Li3 O4 Sb1 [P2/c]
functional: r2SCAN
optical dielectric constant: 3.28
phonon contribution to the static permittivity: 9.55
refractive index (RI): 1.81
linear birefringence: 0.109
below-gap reflectance: 0.083
clamped-ion polarisability: 7.76 Å³ per formula unit

Na2HgO2 [I4/mmm]
functional: HSE06
optical dielectric constant: 3.27
refractive index (RI): 1.81
linear birefringence: 0.182
below-gap reflectance: 0.083
clamped-ion polarisability: 7.85 Å³ per formula unit

B3 F12 La1 [P6_3/m]
functional: HSE06
optical dielectric constant: 1.87
refractive index (RI): 1.37
linear birefringence: 0.019
below-gap reflectance: 0.024
clamped-ion polarisability: 11.4 Å³ per formula unit

Ca2 Ni3 O8 [C2/m]
functional: r2SCAN+U
optical dielectric constant: 6.81
phonon contribution to the static permittivity: 4.60
refractive index (RI): 2.61
linear birefringence: 0.701
below-gap reflectance: 0.199
clamped-ion polarisability: 22.6 Å³ per formula unit

Al1 Fe2 O7 Sr2 Y1 [Ima2]
functional: r2SCAN+U and HSE06
optical dielectric constant: 3.82
refractive index (RI): 1.95
linear birefringence: 0.010
below-gap reflectance: 0.104
clamped-ion polarisability: 20.1 Å³ per formula unit
max. polar LO freq.: 875 cm-1

AgCuGa2O4 [P-6m2]
functional: r2SCAN
optical dielectric constant: 5.55
phonon contribution to the static permittivity: 4.71
refractive index (RI): 2.36
linear birefringence: 0.191
below-gap reflectance: 0.163
clamped-ion polarisability: 13.2 Å³ per formula unit

NiSbF5 [P-1]
functional: HSE06
optical dielectric constant: 2.59
refractive index (RI): 1.61
linear birefringence: 0.142
below-gap reflectance: 0.055
clamped-ion polarisability: 8.10 Å³ per formula unit

SrYCuSe3 [Cmcm]
functional: HSE06
optical dielectric constant: 6.31
refractive index (RI): 2.51
linear birefringence: 0.146
below-gap reflectance: 0.185
clamped-ion polarisability: 22.4 Å³ per formula unit

Rb3PdF5 [P4/mbm]
functional: r2SCAN
remark: has imaginary modes
optical dielectric constant: 2.30
refractive index (RI): 1.52
linear birefringence: 0.025
below-gap reflectance: 0.042
clamped-ion polarisability: 12.7 Å³ per formula unit
max. polar LO freq.: 572 cm-1

Sr3CoIrO6 [C2/c]
functional: r2SCAN+U and HSE06
optical dielectric constant: 4.40
phonon contribution to the static permittivity: 8.12
refractive index (RI): 2.10
linear birefringence: 0.248
below-gap reflectance: 0.126
clamped-ion polarisability: 18.9 Å³ per formula unit

TeO3 [Pnna]
functional: r2SCAN
optical dielectric constant: 3.79
phonon contribution to the static permittivity: 4.85
refractive index (RI): 1.95
linear birefringence: 0.155
below-gap reflectance: 0.103
clamped-ion polarisability: 5.96 Å³ per formula unit

BaC4O4 [I4/mcm]
functional: HSE06
optical dielectric constant: 3.05
refractive index (RI): 1.75
linear birefringence: 0.189
below-gap reflectance: 0.074
clamped-ion polarisability: 12.2 Å³ per formula unit

Cr1 In3 O6 [R-3]
functional: HSE06
optical dielectric constant: 4.22
refractive index (RI): 2.05
linear birefringence: 0.032
below-gap reflectance: 0.119
clamped-ion polarisability: 15.1 Å³ per formula unit

Ba1 O3 Sr1 Zn1 [Cmcm]
functional: HSE06
optical dielectric constant: 3.41
refractive index (RI): 1.85
linear birefringence: 0.100
below-gap reflectance: 0.088
clamped-ion polarisability: 11.3 Å³ per formula unit

CuC6H8O4·2H2O [P-1]
functional: HSE06
optical dielectric constant: 2.61
refractive index (RI): 1.61
linear birefringence: 0.168
below-gap reflectance: 0.055
clamped-ion polarisability: 16.4 Å³ per formula unit

(NH4)2NaRh(NO2)6 [Fm-3]
functional: HSE06
optical dielectric constant: 2.83
refractive index (RI): 1.68
linear birefringence: 0.000
below-gap reflectance: 0.065
clamped-ion polarisability: 26.2 Å³ per formula unit
experimental value: refractive index = 1.68